Computed values

With vdW-DF-cx, we obtain for rhombohedral double perovskite Ba₂BiTaO₆ (P = 6 GPa) a mean atomic volume of 15.0 Å³ per atom.

With rMS-RPBEl, we obtain for Rb2Ag2HfS4 (C222) a mean atomic volume of 29.6 Å³ per atom.

With PBEsol, we obtain for CaIn₂SiO₆ (Cc) a mean atomic volume of 13.0 Å³ per atom.

With EAM (force field), we obtain for Co₂Pt₂PdNi (P4mm) (+1.5% biaxial strain parallel to (001)) a mean atomic volume of 13.0 Å³ per atom.